DFT results

DFT-r2SCAN predicts that Ge3As2P (C2/m) has a calculated electronic band gap of 1.11 eV. r2SCAN, against HSE06's band edges predicts that a substitutional Ge impurity at the Nb site (Ge_Nb) in Ca2Nb2O7 (P2_1) has a donor transition level below the conduction band minimum of 3.15 eV, an energy of the defect's acceptor level (E_VBM = 0) of 1.46 eV, a depth of the deepest CTL from the closest band edge of 1.46 eV, a defect luminescence band maximum of 1.71 eV and a classical capture barrier height in the configuration coordinate diagram of 0.49 eV.